crystal & space group & system & method & surface energy per unit area [J/m^2] \\
\hline
Ca$_2$Au$_{17}$ & R$\bar{3}$m & (10$\bar{1}$1) slab & DFT (r2SCAN) & 0.8 \\